| compound | space group | system | functional | remark | result |
|---|---|---|---|---|---|
| rhombohedral ordered Hf₀.₂Zr₀.₄Ti₀.₄N | R3m, no. 160 | S at the N position (S(N)) (next to 3 Hf and 3 Ti), with 20% sulfur | r2SCAN+rVV10 | - | electronic density of states near the Fermi level (within about 0.4 eV) 0.437 states/eV per atom |
| GaSe | - | sheet | revPBE+D3(BJ) | - | ionization potential (IP) 5.56 eV |
| trigonal Ge₃BrI₅ | P3m1, no. 156 | In at the Ge position (In(Ge)) (site 2 of 3), with 16.7% indium | LDA | doubtful | total magnetization of the cell 0.276 Bohr magnetons; max. atomic spin moment m_s 0.102 Bohr magnetons |
| BAlN2 | - | (11-20) film, about 9 Å thick (on the ordered crystal's own axes) | LDA | - | conduction band minimum below the vacuum level 2.70 eV |
| Cu₂WP₂Cl₂ | - | neutral Cl-site vacancy (V(Cl)) in a sheet, 28-atom supercell, referenced to the pure elements | PBE | doubtful: it includes the strain energy of another functional's geometry | defect formation energy 2.65 eV |
| rhombohedral TlInGeCl₃I₃ | R3m, no. 160 | - | PBE | - | formation energy -0.65 eV atom⁻¹ |
| orthorhombic Fe₃CoPdNi | Amm2, no. 38 | (010)-oriented surface, thickness t = 7.4 Å | EAM (force field) | - | γ_surf 1.72 J m-2 |
| 1T-TiSe₂ | - | neutral Se-site vacancy (V(Se)), 27-atom host supercell | PBE+D3(BJ) | - | electronic density of states near the Fermi level (within about 0.4 eV) 0.412 states/eV per atom |
| H-LaBO3 | P21/m | (010) surface, 5.1 Å film | PBE | - | mean nearest-neighbour distance 1.567 Å; slab thickness between the outermost nuclei 4.626 Å; separation of the closest pair of atoms 1.349 Å |
| rhombohedral GeBiSbTe₄ | R3m, no. 160 | ultrathin sheet, 1-layer | LDA | - | cleavage energy 0.28 J m-2 |
| monoclinic ordered Zn₀.₅Cd₀.₅Bi₂O₆ | Pm, no. 6 | - | MACE-MPA-0+D3(BJ) (machine-learned potential) | - | formation energy -1.04 eV atom⁻¹ |
| monoclinic ordered NbBr₃.₅Cl₀.₅ | Cm, no. 8 | - | r2SCAN+D3(BJ)-ATM | - | formation energy -1.31 eV atom⁻¹ |